Compound; Space group; System; Theory; Remark; Result; measured
Ba2PtPdGa6; R-3m; Hg substituting for Ga, 1 in 18; MACE-MPA-0 (machine-learned potential); -; substitution energy E_sub 0.32 eV; -
UAs; Fm-3m; (001) surface, 11.4 Å film; rVV10; -; net magnetic moment μ 1.23 Bohr magnetons per atom; -
Al2CNTa4; P-3m1; -; HSE06; -; calculated energy band gap 0.00 eV; -
(110) Mo4TaW2 surface; I4mm; thickness t = 11.1 Å; r2SCAN; doubtful; DOS within ~0.2 eV of E_F 0.674 states/eV per atom; -
Pd (palladium); R-3m; (0001) face, thickness t = 4.5 Å; rVV10; -; calculated energy band gap 0.00 eV; bulk Pd (Fm-3m): band gap 0 eV (a metal, no gap)
orthorhombic ZnGeN2; Pna21; F substituting for N (site 1 of 2), 1 in 16; PBEsol+D3(BJ); -; "calculated max. energy gap near E_F 2.075 eV; calculated energy separation between the highest filled and lowest empty states 2.075 eV"; undoped ZnGeN2 (Pna21): band gap 3.4 eV (photoluminescence)
(110) TeZr3 surface; P4/mmm; thickness t = 5.2 Å; SCAN+rVV10; -; DOS within ~0.2 eV of E_F 1.397 states/eV per atom; -
ordered Sn0.375Si0.625; P3m1; neutral vacancy on the Si sublattice (site 4 of 5), 32-atom host supercell, Sn-rich regime; LDA; doubtful: it includes the strain energy of another functional's geometry; E_form 0.49 eV; -
(11-20) MgSc2Se surface; R-3m; thickness t = 5.4 Å; r2SCAN; -; E_surf 1.02 J m⁻²; -
TaSe2 (tantalum diselenide); P-6m2; Cd incorporated on the Ta sublattice (site 3 of 3), substitution level 1/12; rVV10; -; substitution energy E_sub 2.70 eV; -
CuO6PoRa2; Fm-3m; neutral Po on the Cu site, calculated in a cell of 40 atoms; r2SCAN+rVV10; -; DOS within ~0.4 eV of E_F 0.157 states/eV per atom; -
(101) AlMn3V2 surface; P4/mmm; thickness t = 8.2 Å; SOGGA; doubtful: it includes the strain energy of another functional's geometry; E_surf 2.90 J m⁻²; -